DFT results

Task: estimate the rev-vdW-DF2 result for Ta(HI)(NH)I adsorbed on the nitrogen-terminated (10-11) face of epsilon-phase TaN.
Answer: adsorbate Ta–N bond length 2.01 Å and adsorbate N–H bond length 1.03 Å